DFT results

formula; symmetry; system; theory; remark; result
the (11-24)[1-100] symmetric tilt grain boundary in AlB2-type TiB2; -; -; DFT (PBEsol); "not checked against measurements; a lower structure may exist; the cut leaves faces that lie above the crystal's plain ones"; ideal work of separation 5.40 J/m2
LiF(100); -; reaction Li* + F* + SiI4(g) → Li vacancy + LiI(g) + SiFI3(g) at a top Li atom (originally bonded to 5 F), 1.18 nm² cell; ωB97M-V//r2SCAN+rVV10; r2SCAN+rVV10 missed its lab check on which materials etch; ΔE_overall per atom removed 2.98 eV
gas-phase reaction InMe2(OAc) → InMe2 + OAc; -; -; a collision-limit estimate on ωB97M-V//PBE0-D3(BJ); not checked against measurements; "common logarithm of an upper bound on the high-pressure-limit rate constant in s⁻¹ at 200 °C -30.9; common logarithm of an upper bound on the high-pressure-limit rate constant in s⁻¹ at 300 °C -22.2; common logarithm of an upper bound on the high-pressure-limit rate constant in s⁻¹ at 400 °C -16.0"
amorphous Ga-Zn oxide (Ga:Zn = 1:2); -; "H atom (of a hydroxyl; nearest O at 0.993 and 1.63 Å; its O has Ga at 1.86 Å (which has 5 O), Zn at 2.17 Å (4 O), Zn at 2.28 Å (4 O)) at interstitial H (charge -1; as a hydroxyl; nearest metals Ga at 2.4 Å, Zn at 2.5 Å, Zn at 2.5 Å, Zn at 2.6 Å and Zn at 3.0 Å)"; LAK on r2SCAN geometries; "such values missed their lab check, which had only other elements; a learned potential made the glass; it may ionize in a larger cell; metals trap two of the electrons, and in HSE06 such forms are almost never as stable as charge +1"; "electric quadrupole coupling constant C_Q of the ²H nucleus 0.207 MHz; electric field gradient asymmetry parameter 0.07"
the reaction cyclo[CH(O)CHCH2CH2CHCH]* → cyclo[CH(O)CHCH2CHCHCH]* + H* on Ir(111); -; -; optB88-vdW//rev-vdW-DF2; the same calculation in rev-vdW-DF2 missed its lab check; forward activation barrier from the adsorbed reactant 0.34 eV
homogeneous gas-phase protolytic reaction between BBr3 and CH3OH producing BBr2OCH3 and HBr; -; -; ωB97M-V//ωB97X-D3(BJ); -; "Eckart transmission coefficient for the highest-energy transition state at 100 °C 1.7; Eckart transmission coefficient for the highest-energy transition state at 200 °C 1.4; Eckart transmission coefficient for the highest-energy transition state at 300 °C 1.3; Eckart transmission coefficient for the highest-energy transition state at 400 °C 1.2"
Ru; Fm-3m; Nb on Ru's site at the intrinsic stacking fault on (111); r2SCAN (VASP); -; "net atomic charge of Nb from Bader analysis, site nearest the fault plane 1.3 e; closest niobium–ruthenium contact at the position nearest the plane of the fault 2.654 Å; off-center displacement of Nb at the site closest to the fault plane 0.01 Å; Bader charge of Nb far from the fault 1.3 e; shortest Nb–Ru bond length far from the fault 2.714 Å; Nb off-site displacement (far from the fault plane) 0.00 Å"
the reaction CH3CHCHC(CH3)O* → CH3CCHC(CH3)O* + H* on Si-terminated CoSi2(111); -; -; r2SCAN+rVV10//rev-vdW-DF2; the same calculation in rev-vdW-DF2 missed its lab check; "forward activation barrier from the adsorbed reactant 0.62 eV; transition-state energy relative to the gas-phase reactant -1.45 eV"